Within r2SCAN, MoTaN2 [P-6m2, hexagonal] is found to have an energy of formation of -0.8 eV per atom.